* clean Ge(001)-(2×1) surface, reaction SiH3CH3(g) → SiH2CH3* + H* (dissociative adsorption) at the two atoms of one dimer (bare Ge and bare Ge), surface cell area 2.56 nm²: r2SCAN+rVV10 transition-state interatomic distance of the Si–Ge bond made in the reaction 2.73 Å, transition-state interatomic distance of the H–Ge bond made in the reaction 1.67 Å, R(Si-H) in the transition-state geometry, bond broken 1.80 Å, lower bound on the TS imaginary frequency 257 cm^-1
* silicon (001) with a three-layer germanium overlayer and a clean (2×1) surface, reaction Si2H6(g) → SiH3* + SiH3* (dissociative adsorption; the two halves go to the two atoms of one dimer) at whichever two nearby dimer atoms give the lowest path (bare Ge and bare Ge), surface cell area 2.36 nm²: r2SCAN+rVV10 TS bond distance Si-Ge, shorter of the two bonds formed in the reaction 2.54 Å, TS bond distance Si-Ge, longer of the two bonds formed in the reaction 2.67 Å, R(Si-Si) in the transition-state geometry, bond broken 2.57 Å, lower bound on the TS imaginary frequency 193 cm^-1